Calculated properties

Formula	Functional	Remark	r(O···H) of the scissile bond in the transition structure [Å]	Rigid-slab imaginary frequency at the first-order saddle point, given as a positive number [1/cm]	net Bader charge on the adsorbate in the activated complex [e]	Zero-point energy correction to the forward activation energy [eV]
CHOH* → HCO* + H* on Ru(0001)	rev-vdW-DF2	-	1.34	1454	-0.49	-0.22
MoO(OH)I2* → MoO2I2* + H* on Mo(111)	rev-vdW-DF2	the barrier may be far too high, as the path may not begin at the reactant's lowest pose	1.29	1464	-1.80	-0.17